First-principles data

Co2Ga5Sr(100) surface (Immm), 9.9-Å-thick slab | PBEsol | density of states N(E) averaged over approximately EF ± 0.2 eV 0.648 states/eV per atom
CoHfNbSi2 (C2/m) | SG4 | density of states N(E) averaged over approximately EF ± 0.2 eV 0.577 states/eV per atom
NSb2Sr4, (100) slab, slab thickness of about 10 Å, indexed in the ordered cell, Sb atoms nearest the surface replaced with Bi | AM05 | density of states N(E) averaged over approximately EF ± 0.2 eV 1.036 states/eV per atom
Mo4Ta2TiW2(100) surface (C2/m), 6.4-Å-thick slab | HISS | density of states N(E) averaged over approximately EF ± 0.2 eV 0.528 states/eV per atom
BaGaInPd(11-20) surface (R3m), 8.9-Å-thick slab | PBEsol (remark: doubtful) | density of states N(E) averaged over approximately EF ± 0.2 eV 0.593 states/eV per atom
PSc5Se4(100) surface (I4/m), 4.3-Å-thick slab | HSE06 (remark: doubtful) | density of states N(E) averaged over approximately EF ± 0.2 eV 0.343 states/eV per atom
HgMnTe2(11-20) surface (R-3m), 7.6-Å-thick slab | PBEsol | density of states N(E) averaged over approximately EF ± 0.2 eV 0.544 states/eV per atom | spin polarization near EF -23.71 % | largest local magnetic moment (spin contribution) 3.469 Bohr magnetons
Ir2RuY4(10-11) surface (R-3m), 8.1-Å-thick slab | HSE06 | density of states N(E) averaged over approximately EF ± 0.2 eV 0.490 states/eV per atom
GaNiTa (P-62m) | HSE06 | density of states N(E) averaged over approximately EF ± 0.2 eV 0.243 states/eV per atom
Li2NbF6 (P-31m) | vdW-DF3-opt2 | density of states N(E) averaged over approximately EF ± 0.2 eV 1.485 states/eV per atom
AsCuPdSbSr(100) surface (P4/nmm), 6.8-Å-thick slab | PBEsol (remark: doubtful) | density of states N(E) averaged over approximately EF ± 0.2 eV 0.579 states/eV per atom
GeHfPt (P-62m) | HISS | density of states N(E) averaged over approximately EF ± 0.2 eV 0.241 states/eV per atom